Simulation summary

TiRhCo2 in #123 was studied in SevenNet-l3i5 (machine-learned potential), where its formation energy equals -0.40 eV/atom.

Within PBEsol+SOC, Hf2FeCu in #123 is found to have a density of states within about 0.2 eV of the Fermi energy of 0.809 states/eV per atom.

C8H10ClN3O in #2 (P = 1 GPa) was studied in HSE06+D3(BJ), where its calculated band gap equals 3.68 eV.

Within r2SCAN, MgAg2MnO4 in #10 (biaxial ε∥ = -0.75%, (001) plane) is found to have a magnetic moment per atom of 0.38 μ_B/atom.

PdP2 in Pa-3 (on the lattice of NiP2) was studied in r2SCAN, where its bulk modulus equals 320 GPa.

Within LDA, Sr3LiPd3 in Cmcm (+1.8% shear strain between [010] and [100]) is found to have a density of states within about 0.4 eV of the Fermi energy of 0.416 states/eV per atom.

Within GW (G0W0@PBEsol), InGaAl8As4P6 in #6 is found to have a calculated band gap of 1.89 eV.

PbZnTe2 in R3m (+2% biaxial strain in the (0001) plane, other dimensions held) was studied in LDA (remark: without LO-TO splitting), where its maximum zone-center phonon frequency (no LO-TO splitting) equals 201 cm⁻¹.

Ca3SbBrCl2 in P4/mmm was studied in BEEF-vdW, where its formation energy equals -1.94 eV/atom.

Within PET-MAD-S 1.6 (machine-learned potential), IrCu5 in #155 (biaxial ε∥ = -1.5%, (10-10) plane) is found to have an atomic volume of 11.9 Å^3/atom.

Within PBEsol+U, a 2D slab of PuCl3 is found to have a magnetic moment per atom of 1.25 μ_B/atom.

Zr2ZnAl in #123 was studied in SOGGA, where its formation energy equals -0.37 eV/atom.